DFT results

Crystal & Symmetry & Method & Remark & ΔE_mix vs. I4/mmm K2OsO2Cl4 and I4/mmm K2OsO2Br4 [meV per atom] \\
\hline
orthorhombic K2OsO2BrCl3 & Fmm2 & PBEsol & doubtful: the cell and its end members may not have kept one structure & 2.245 \\
orthorhombic K2OsO2Br2Cl2 & Fmmm & PBEsol & doubtful: the cell and its end members may not have kept one structure & 1.236 \\